Simulation summary

We ran PBE on trigonal ScGaBN3 [P3m1, trigonal] (on the lattice of GaAlBN3) (remark: doubtful) and found that its effective mass of electrons is 1.50 m_e.
When orthorhombic Fe2LuGeC [Cmcm, orthorhombic] is calculated with PBE, the magnetic moment is 0.00 μB/atom.